Computed values

Task: estimate the LAK on r2SCAN geometries result for a Ga atom (bonded to 4 O; 3.91 Å from the defect) at an O vacancy holding two H (charge 0; as two H on metals; the missing O was bonded to 2 In and 1 Ga; nearest metals Ga at 1.7 Å, In at 2.0 Å, In at 2.4 Å, Ga at 3.3 Å and Zn at 3.8 Å) in amorphous InGaZnO4 of low density (4.75 g/cm³) (remark: such values missed their lab check; a learned potential made the glass).
Answer: quadrupole coupling C_Q of ⁷¹Ga 21.6 MHz

Q: What does r²SCAN give for a Ga atom (bonded to 5 O; to 6 O without the defect; 2.14 Å from the defect) at an O vacancy (charge +2; the missing O was bonded to 3 Ga; nearest metals Ga at 2.1 Å, Ga at 2.1 Å, Ga at 2.3 Å, Ga at 2.7 Å and Ga at 3.1 Å) in a-Ga$_{2}$O$_{3}$ (remark: such values missed their lab check; a learned potential made the glass)?
A: The quadrupole coupling C_Q of ⁷¹Ga is -16.8 MHz and the field-gradient asymmetry η is 0.74.

Q: What does HSE06 on r2SCAN geometries give for a Ga atom (bonded to 4 O at 1.82 to 1.89 Å) (the higher in coupling of 2 such) in amorphous oxide of In and Ga in the atomic ratio 1:1 (undefected host, quenched structure no. 1) (remark: such values missed their lab check; a learned potential made the glass)?
A: The quadrupole coupling C_Q of ⁷¹Ga is 14.0 MHz.

Q: What does r²SCAN give for a Ga atom (bonded to 4 O; 3.32 Å from the defect) at an O vacancy holding two H (charge +2; as one H on metal and a hydroxyl; the missing O was bonded to 2 Ga and 1 Zn; nearest metals Ga at 1.9 Å, Ga at 2.0 Å, Zn at 2.9 Å, Ga at 3.3 Å and Ga at 3.3 Å) in amorphous In-Ga-Zn-O (In:Ga:Zn = 1:3:2) (remark: such values missed their lab check; a learned potential made the glass)?
A: The quadrupole coupling C_Q of ⁷¹Ga is 21.9 MHz and the field-gradient asymmetry η is 0.84.

Q: What does HSE06 on r2SCAN geometries give for a Ga atom (bonded to 5 O; to 4 O without the defect; 3.23 Å from the defect) at an O vacancy holding one H (charge -1; as H on metal; the missing O was bonded to 3 In and 1 Zn; nearest metals In at 2.2 Å, In at 2.2 Å, Zn at 2.3 Å, In at 2.3 Å and Ga at 3.2 Å) in amorphous In-Ga-Zn oxide (In:Ga:Zn = 4:2:3) (remark: such values missed their lab check; a learned potential made the glass; it may ionize in a larger cell; metals trap two of the electrons, and in HSE06 such forms are almost never as stable as charge +1)?
A: The quadrupole coupling C_Q of ⁷¹Ga is 18.0 MHz.

Q: What does HSE06 on r2SCAN geometries give for a Ga atom (bonded to 4 O at 1.80 to 1.87 Å) (the 4th highest in coupling of 4 such) in amorphous In-Ga-Zn-O (In:Ga:Zn = 1:3:6) (undefected host, quenched structure no. 3) (remark: such values missed their lab check; a learned potential made the glass)?
A: The quadrupole coupling C_Q of ⁷¹Ga is 12.1 MHz.